DFT results

LaCo12B6 in R-3m / r2SCAN meta-GGA / plasma frequency ωp: 2.67 eV / rms band velocity at the Fermi level: 2.24 ×10⁵ m/s / λ × ρ0: 18.2 ×10⁻¹⁶ Ω m² / minimum plasma frequency: 2.38 eV / maximum plasma frequency: 2.81 eV / figure of merit ρλ along the optimal transport axis: 17.9 ×10⁻¹⁶ Ω m²
C12H26Br2N2O2 in P-1 / r2SCAN+rVV10 / size of the N NMR quadrupolar coupling CQ: 1.08 MHz / highest N NQR frequency: 1.05 MHz / zz component of the Br electric-field-gradient tensor in its principal axis system: -3.32 ×10²¹ V/m² / EFG asymmetry (Br): 0.71 / size of the Br NMR quadrupolar coupling CQ: 24.8 MHz / highest Br NQR frequency: 13.4 MHz
La3DyO6 in R-3 / r2SCAN meta-GGA (remark: 4f levels left out) / distance to the convex hull: 6 meV/atom / D_calc: 6.41 g cm⁻³
K2PtNpO6 in I4/mmm / r2SCAN meta-GGA / free-carrier plasma energy without interband screening: 1.32 eV / minimum principal-axis bare plasma energy ħω_p,min: 0.25 eV / fraction of incident sunlight absorbed by an opaque specimen: 74 % / T_lum (film thickness 10 nm): 62 % / mean imaginary part of the interband dielectric function from 800 to 2500 nm: 6.3
C14H28N2O6 in P-1 / r2SCAN+rVV10 shifted to the HSE06 gap / n(589 nm) at 36° from the b axis: 1.55 / n (λ = 589 nm, E at 49° to a): 1.58 / n (λ = 589 nm, E at 45° to a): 1.63
Pd3CuAl2 in P4/mmm / r2SCAN meta-GGA / bandwidth of hyperbolic dispersion: 0.00 eV / mean imaginary part of the interband dielectric function from 800 to 2500 nm: 22
MnF4 in P42/mnm / r2SCAN+U+rVV10 / ⟨μ_spin(Mn)⟩ including induced moments: 3 μ_B
NdOBr in P4/nmm / r2SCAN meta-GGA / shear modulus μ: 23.3 GPa / E: 55.7 GPa / Poisson coefficient: 0.19 / D_calc: 6.05 g cm⁻³ / modulus of hydrostatic compression: 12.2 GPa / universal anisotropy factor AU: 9.1